{"compound": "AgBiSeCl₂", "space_group": "Cmcm, orthorhombic", "method": "DFT (r2SCAN)", "atomic volume [Å3/atom]": 26}